r²SCAN gives N_O defect near the interface between amorphous Al2O3 and the amorphous InGaZnO4 beneath it (distance from interface 1 into the amorphous InGaZnO4: 6.5 Å) (remark: one site in one model; shallow levels aren't counted; includes a wider rearrangement of the stack; a lower state of another sort isn't counted; its depth differs with its charge) a preferred charge state for a Fermi level at the valence band top of amorphous InGaZnO4 of 7 e.
TASK predicts that Zn_Si defect near the interface between amorphous SiO2 and the amorphous InGaZnO4 beneath it (4-coordinated site (all O) in amorphous SiO2, 5.3 Å away from interface 1) (remark: one site in one model; shallow levels aren't counted) has a preferred charge state for a Fermi level at the valence band top of amorphous InGaZnO4 of 0.00 e and a stable charge q with the Fermi energy at the amorphous InGaZnO4 conduction-band edge of -2 e.
TASK gives missing O atom with Cl added, near the boundary of amorphous HfO2 on amorphous InGaZnO4 (distance from interface 1 into the amorphous HfO2: 5.7 Å) (remark: one site in one model; shallow levels aren't counted; the passivant doesn't stay bonded at the defect; includes a wider rearrangement of the stack; its depth differs with its charge) a preferred charge state for a Fermi level at the valence band top of amorphous InGaZnO4 of 3 e and a stable charge q with the Fermi energy at the amorphous InGaZnO4 conduction-band edge of 1 e.